Computed values

1. single Ti adatom on uncoated AlN(10-10): transition-state theory on rev-vdW-DF2 with r2SCAN+rVV10's prefactor (remark: the same calculation in r2SCAN+rVV10 missed its lab check on barriers; the adatom is metastable, as it's lower once it enters or rearranges the surface; assumes that the spin changes freely along the path) surface-diffusion hop rate per path, second-lowest-barrier direction, 25 °C 1e-31 s⁻¹, surface-diffusion hop rate per path, second-lowest-barrier direction, 100 °C 8.2e-23 s⁻¹, surface-diffusion hop rate per path, second-lowest-barrier direction, 250 °C 1.1e-12 s⁻¹, surface-diffusion hop rate per path, second-lowest-barrier direction, 400 °C 4.9e-07 s⁻¹
2. SnO<sub>2</sub>:As (P42/mnm, 4.17% of the Sn sublattice, [As] = 1.1×10²¹ cm⁻³), regularly spaced neutral dopants, constrained to the pristine r2SCAN cell, no SO coupling: LAK on r2SCAN geometries (remark: not checked against measurements) no. of mobile electrons per dopant atom 1
3. sphalerite-type GaN with Dy occupying 25% of the cation sublattice, cell and ions relaxed to zero stress, single Ga<sub>36</sub>Dy<sub>12</sub>N<sub>48</sub> SQS cell: r2SCAN+rVV10 (remark: not checked against measurements) unit-cell parameter a 4.676 Å
4. β-silicon nitride (P6<sub>3</sub>/m), P replacing Si, total spin moment of 1 μB in the -2 charge state and 0 μB in the -3 charge state: HISS (remark: it has rearranged away from the named sites; one charge is never the lowest (negative U); such values missed their lab check) photoluminescence linewidth at 0 K for recombination of a valence-band hole with the defect in charge state -3 0.68 eV
5. reaction Ru(cymene)* → Ru* + cymene* on Ru(0001), cymene: p-cymene: r2SCAN+rVV10//rev-vdW-DF2 (remark: the same calculation in rev-vdW-DF2 missed its lab check; the saddle has no imaginary mode on a rigid slab) E<sub>TS</sub> − E<sub>IS</sub>, with the adsorbed reactant as initial state 0.72 eV
6. C<sub>6</sub>H<sub>6</sub> adsorbate on the Si termination of hexagonal MoSi<sub>2</sub>(10-11): rev-vdW-DF2 adsorption zero-point energy difference, adsorbed minus free state 0.02 eV, total net Bader charge summed over the adsorbate atoms 0.01 e, ΔΦ<sub>ads</sub> at an area of 1.07 nm² per adsorbate -0.25 eV, highest harmonic vibrational frequency of the adsorbate 3096 cm⁻¹
7. otherwise Cl-saturated Si(001)(2×1) containing rebonded SB steps, reaction Cl* + H* → HCl(g) (recombinative desorption) at two neighbouring rebonded atoms at a step's foot (Si-Cl and Ge-H), 4.73 nm² surface cell: r2SCAN+rVV10 (remark: the saddle may be that of another motion) d(Cl–H) at the TS (bond formed) 1.29 Å, TS bond length of the Ge–H bond that is cleaved 3.67 Å, TS bond length of the Si–Cl bond that is cleaved 2.55 Å, lower bound on the imaginary mode frequency at the first-order saddle point 247 cm⁻¹
8. Na/Al co-substituted wurtzite ZnO with cation-site fractions of 16.7% Na and 16.7% Al, unstressed, one Zn<sub>32</sub>Na<sub>8</sub>Al<sub>8</sub>O<sub>48</sub> SQS, +P to −P along the lowest unconstrained path located, 48 f.u. switched: DFT (PBEsol) (remark: not checked against measurements) ferroelectric switching barrier 38.6 meV per formula unit
9. cleavage of the Pd(CO)<sub>2</sub>–CO bond in gas-phase Pd(CO)<sub>3</sub>: B2GP-PLYP-D3(BJ)//ωB97X-D3(BJ) (remark: not checked against measurements) bond dissociation energy at 0 K 0.79 eV
10. a (001) superlattice of rutile TiO2 and SnO2, 1 and 3 cation planes in turn, stress-free, space group Cmmm, the ideal rutile cell's axes a ≤ b, single domain at 0 K and fixed strain: DFT (PBEsol) (remark: the same calculation in r2SCAN+rVV10 missed its lab check; undoped rutile TiO2 comes out much too soft) average static permittivity ⟨ε<sub>s</sub>⟩ 21.8, ε<sub>⊥</sub>(ω = 0) normal to the layers 19.9, zero-frequency relative permittivity along a 22.7, static dielectric constant along b 22.7, c-axis static κ 19.9
11. gaseous ScCl2I, name: dichloroiodoscandium: PBE0-D3(BJ)//ωB97X-D3(BJ) (remark: not checked against measurements; probably a little low, as the bonds to iodine come out too short) vertical electron affinity 1.75 eV, negative-ion vertical detachment energy 2.24 eV
12. rutile TiO2, (111) film strained 25% of the way to the lattice of RhO2, space group Cmmm: DFT (LDA) (remark: not checked against measurements) ΔE<sub>strain</sub> relative to the unstrained structure 1.9 meV per formula unit, in-plane stress (σ<sub>xx</sub> + σ<sub>yy</sub>)/2 (tensile positive) -1.3 GPa, in-plane strain imposed via the basal lattice parameter (positive = tensile) -0.68 %, in-plane strain ε<sub>c</sub> imposed through lattice constant c (tensile > 0) 1.21 %